{"compound": "LaCu2Al3", "space_group": "P6/mmm", "system": "Co substituting for Cu, 1 in 18", "method": "r2SCAN+rVV10", "density of electronic states g(E) within roughly 0.4 eV on either side of the Fermi level [states/eV per atom]": 0.321}
{"compound": "Mg2ScAu4Al", "space_group": "R-3m", "system": "neutral V_Al defect, simulation box of 32 atoms", "method": "r2SCAN+SOC", "density of electronic states g(E) within roughly 0.4 eV on either side of the Fermi level [states/eV per atom]": 0.387}
{"compound": "Ti2RhPtCuAgAl2", "space_group": "I-4", "method": "r2SCAN+SOC", "density of electronic states g(E) within roughly 0.4 eV on either side of the Fermi level [states/eV per atom]": 0.534, "mixing energy relative to Ti2RhPtCu2Al2 and Ti2RhPtAg2Al2 in the P-4m2 structure [meV/atom]": 3.050}
{"compound": "Hf3Ti2W3C4", "space_group": "P3m1", "system": "neutral V_W defect (site 3 of 3), simulation box of 48 atoms", "method": "r2SCAN+SOC", "density of electronic states g(E) within roughly 0.4 eV on either side of the Fermi level [states/eV per atom]": 0.674}
{"compound": "Hf6NiTe2", "space_group": "P31m", "system": "Br_Te defect, 1 of 6 replaced", "method": "r²SCAN", "density of electronic states g(E) within roughly 0.4 eV on either side of the Fermi level [states/eV per atom]": 0.620}
{"compound": "Ca5GaGe2", "space_group": "I4/mcm", "system": "Si_Ga defect, 1 of 4 replaced", "method": "HSE06", "remark": "doubtful: the average over energy may be far from the value at the Fermi level itself, and can even change the other way", "density of electronic states g(E) within roughly 0.4 eV on either side of the Fermi level [states/eV per atom]": 0.440}
{"compound": "Ag3Zn4Al2", "space_group": "C2/m", "system": "Pt_Ag defect (next to 2 Ag, 4 Al and 6 Zn), 1 of 12 replaced", "method": "rev-vdW-DF2", "density of electronic states g(E) within roughly 0.4 eV on either side of the Fermi level [states/eV per atom]": 0.288}
{"compound": "Cu7Al", "space_group": "Fm-3m", "method": "BEEF-vdW", "density of electronic states g(E) within roughly 0.4 eV on either side of the Fermi level [states/eV per atom]": 0.287}
{"compound": "1T-hafnium(IV) telluride", "system": "Pt_Hf defect, 1 of 9 replaced", "method": "HSE12", "remark": "doubtful: the average over energy may be far from the value at the Fermi level itself, and can even change the other way", "density of electronic states g(E) within roughly 0.4 eV on either side of the Fermi level [states/eV per atom]": 0.091}
{"compound": "ScNb2Si2", "space_group": "P4/mbm", "method": "HSE06", "density of electronic states g(E) within roughly 0.4 eV on either side of the Fermi level [states/eV per atom]": 0.336}
{"compound": "Ti4SnBiN2", "space_group": "P-6m2", "method": "BLYP", "density of electronic states g(E) within roughly 0.4 eV on either side of the Fermi level [states/eV per atom]": 0.617}
{"compound": "TaIrSi", "space_group": "Pnma", "system": "Zr substituting for Ta, 1 in 8", "method": "LDA", "density of electronic states g(E) within roughly 0.4 eV on either side of the Fermi level [states/eV per atom]": 0.364}